First-principles data

We ran r2SCAN meta-GGA on BeGaSiN3 (Cc, #9) and found that its mean electron mass is 0.37 m_e. We ran optB86b-vdW on a neutral germanium-on-gallium antisite (GeGa) in LaZn2GaGe (lanthanum zinc gallium germanide) (P4/nmm, #129) (supercell size: 40 atoms) and found that its density of states within about 0.4 eV of the Fermi level is 0.286 states/eV per atom.